Fe6Pd5Pt (Immm) | r2SCAN | nearest-neighbour Fe–Pd distance 2.66 Å | nearest-neighbour Fe–Pt distance 2.67 Å
Sc3Ag2Al7 (R-3m) | r2SCAN | shortest Al–Al bond length 2.63 Å | nearest-neighbour Ag–Al distance 2.66 Å | nearest-neighbour Sc–Al distance 3.08 Å | nearest-neighbour Sc–Ag distance 3.10 Å
Sc6Ga2N (Fm-3m) | r2SCAN | nearest-neighbour Sc–N distance 2.16 Å | nearest-neighbour Sc–Ga distance 3.10 Å
Sc2Cu5Zn12 (R-3m) | r2SCAN | nearest-neighbour Cu–Zn distance 2.48 Å | shortest Cu–Cu bond length 2.55 Å | nearest-neighbour Sc–Cu distance 2.92 Å